Simulation summary

optB88-vdW//rev-vdW-DF2 gives the reaction CH3OH* → CH3O* + H* on Rh(211) precovered with 1.7 acac per nm² (1.78 nm² cell, acac: acetylacetonate) (remark: the same calculation in rev-vdW-DF2 missed its lab check on clean surfaces' barriers; the barrier may be too high, as the path starts above the reactants' lowest state; any barrier to entering the layer is left out) an energy of the activated complex relative to the reactant in the gas phase of -0.24 eV.
optB88-vdW//rev-vdW-DF2 gives the reaction MoO2Br2* → MoOBr2* + O* on Mo(110) precovered with 10.7 NH per nm² (1.12 nm² cell) (remark: the same calculation in rev-vdW-DF2 missed its lab check on clean surfaces' barriers; the barrier may be far too high, as the path may not begin at the reactant's lowest pose; the layer rearranges into a higher form than its reference, and a lower one may exist) an energy of the activated complex relative to the reactant in the gas phase of -1.84 eV and a change in transition-state energy from the clean surface, with both energies relative to the gas of 3.19 eV.
rev-vdW-DF2 gives HCOOH(ads) → HCOO(ads) + H(ads) on chd-precovered (1.3 nm⁻²) Ru(0001) (1.59 nm² cell, chd: 1,3-cyclohexadiene) (remark: this method missed its lab check on clean surfaces' barriers; the search may have missed a lower arrangement of the layer; any barrier to entering the layer is left out) an energy of the activated complex relative to the reactant in the gas phase of -0.61 eV.
r2SCAN+rVV10//rev-vdW-DF2 gives the reaction Ti(N(CH3)2)4* → Ti(N(CH3)2)3* + N(CH3)2* on Si-terminated C54-TiSi2(111) precovered with 7.7 CH3 per nm² (1.82 nm² cell) (remark: the same calculation in rev-vdW-DF2 missed its lab check on clean surfaces' barriers; the barrier may be too high, as the path starts above the reactants' lowest state; the surface itself rearranges; the layer rearranges into a higher form than its reference, and a lower one may exist) an energy of the activated complex relative to the reactant in the gas phase of 1.72 eV.
r2SCAN+rVV10//rev-vdW-DF2 gives the dissociation of adsorbed BHF2 into adsorbed BHF and F on Ir(100) (remark: the same calculation in rev-vdW-DF2 missed its lab check; the path may rise further; only an estimate, as no saddle converged; a reactant or product has no intact minimum; further bonds break past the saddle) an energy of the activated complex relative to the reactant in the gas phase of -0.26 eV.
r2SCAN+rVV10//rev-vdW-DF2 predicts that HBr* → Br* + H* on Si-terminated tetragonal MoSi2(112) with 6.5 Br/nm² precoverage (supercell area of 1.24 nm²) (remark: the same calculation in rev-vdW-DF2 missed its lab check on clean surfaces' barriers; the layer has a lower arrangement that the search missed; the surface itself rearranges) has an energy of the activated complex relative to the reactant in the gas phase of 0.05 eV and a change in transition-state energy from the clean surface, with both energies relative to the gas of 0.29 eV.
RPBE//rev-vdW-DF2 predicts that SiCl2(ads) → SiCl(ads) + Cl(ads) on Si-terminated Mo3Si(110) at an Cl precoverage of 4.4 nm⁻² (supercell area of 1.35 nm²) (remark: any barrier to entering the layer is left out) has an energy of the activated complex relative to the reactant in the gas phase of -1.06 eV.
r2SCAN+rVV10//rev-vdW-DF2 gives the reaction SiH3N(CH3)2* → N(CH3)2* + SiH3* on Co/Si-terminated CoSi(100) precovered with 3.4 N(CH3)2 per nm² (supercell area of 1.17 nm²) (remark: the same calculation in rev-vdW-DF2 missed its lab check on clean surfaces' barriers; the barrier may be too high, as the path starts above the reactants' lowest state; the slab's lower magnetic state isn't used) an energy of the activated complex relative to the reactant in the gas phase of -0.01 eV and a change in transition-state energy from the clean surface, with both energies relative to the gas of 1.22 eV.
RPBE//rev-vdW-DF2 gives the reaction SiI3CH3* → CH3* + SiI3* on Si-terminated Mo5Si3(110) (remark: only an estimate, as no saddle converged) an energy of the activated complex relative to the reactant in the gas phase of 1.20 eV.
RPBE//rev-vdW-DF2 predicts that the reaction SiH3Cl* → SiH3* + Cl* on Si-terminated TaSi2(10-12) precovered with 6.5 I per nm² (1.53 nm² cell) (remark: the barrier may be far too high, as the path may not begin at the reactant's lowest pose; the surface itself rearranges; the search may have missed a lower arrangement of the layer) has an energy of the activated complex relative to the reactant in the gas phase of 2.90 eV.
optB88-vdW//rev-vdW-DF2 predicts that the reaction SiH3CH3* → SiH2CH3* + H* on Si-terminated MnP-type RhSi(011) (axes b < a < c) precovered with 4.4 PF3 per nm² (supercell area of 1.58 nm²) (remark: the same calculation in rev-vdW-DF2 missed its lab check on clean surfaces' barriers; any barrier to entering the layer is left out) has an energy of the activated complex relative to the reactant in the gas phase of -0.19 eV.
RPBE//rev-vdW-DF2 predicts that the reaction Ni(CH2CHCH2)2* → Ni(CH2CHCH2)(CH2CHCH)* + H* on Si-terminated NiSi2(111) precovered with 15.6 Ni per nm² (1.15 nm² cell) (remark: the barrier may be too low, as DFT didn't follow the whole path) has an energy of the activated complex relative to the reactant in the gas phase of -0.09 eV.
r2SCAN+rVV10//rev-vdW-DF2 predicts that the elementary step AlCl3(ads) → AlCl2(ads) + Cl(ads) on NiAl(110) terminated by both Al and Ni, at a 1-dimethylamino-2-propoxide precoverage of 2.4 nm⁻² (1.64 nm² cell, dmap: 1-dimethylamino-2-propoxide) (remark: the same calculation in rev-vdW-DF2 missed its lab check on clean surfaces' barriers; the layer has a lower arrangement that the search missed; the saddle has no imaginary mode on a rigid slab; the layer rearranges into a higher form than its reference, and a lower one may exist; any barrier to entering the layer is left out) has an energy of the activated complex relative to the reactant in the gas phase of -2.14 eV.
optB88-vdW//rev-vdW-DF2 gives *Al(CH3)2Cl decomposition to *Al(CH3)Cl + *CH3 over the Al-terminated (110) facet of Al3Ta already covered by 5.7 I adatoms per nm² (supercell area of 1.4 nm²) (remark: the same calculation in rev-vdW-DF2 missed its lab check on clean surfaces' barriers; the surface itself rearranges; the saddle is mainly another motion than the bond's breaking) an energy of the activated complex relative to the reactant in the gas phase of -0.82 eV.
RPBE//rev-vdW-DF2 gives the reaction ScBr3* → ScBr2* + Br* on Al/Sc-terminated Al3Sc(111) precovered with 8.6 CH3 per nm² (1.16 nm² cell) (remark: the barrier may be too high, as the path starts above the reactants' lowest state; the saddle has no imaginary mode on a rigid slab) an energy of the activated complex relative to the reactant in the gas phase of 1.90 eV.
RPBE//rev-vdW-DF2 gives the reaction CO* → C* + O* on Si-terminated tetragonal WSi2(112) precovered with 9.6 CO per nm² (supercell area of 1.24 nm²) (remark: the layer has a lower arrangement that the search missed; the surface itself rearranges; the search may have missed a lower arrangement of the layer; may include a further rebuilding of the surface; the layer is metastable) an energy of the activated complex relative to the reactant in the gas phase of 1.76 eV and a change in transition-state energy from the clean surface, with both energies relative to the gas of 1.03 eV.
RPBE//rev-vdW-DF2 predicts that the splitting of surface-bound Al(CH3)2Cl into adsorbed Al(CH3)2 and one chlorine adatom on the aluminum-terminated (110) face of Al3Ti precovered with 8.6 bromine atoms per square nanometer (supercell area of 1.4 nm²) (remark: the layer has a lower arrangement that the search missed; the surface itself rearranges; counts from the reactant's rearranged layer; the top may be too high, as its layer is in a higher form than the reactant's; may include a further rebuilding of the surface) has an energy of the activated complex relative to the reactant in the gas phase of 2.16 eV.
RPBE//rev-vdW-DF2 gives the reaction AlI* → Al* + I* on Al/Co-terminated CoAl(110) precovered with 6.6 O per nm² (0.91 nm² cell) (remark: any barrier to entering the layer is left out) an energy of the activated complex relative to the reactant in the gas phase of -2.24 eV.
rev-vdW-DF2 gives AlCl3* → AlCl2* + Cl* on the Al-terminated RuAl(100) surface with 11.2 CO/nm² preadsorbed (supercell area of 1.07 nm²) (remark: this method missed its lab check on clean surfaces' barriers; the saddle has no imaginary mode on a rigid slab; the layer rearranges into a higher form than its reference, and a lower one may exist) an energy of the activated complex relative to the reactant in the gas phase of 1.25 eV.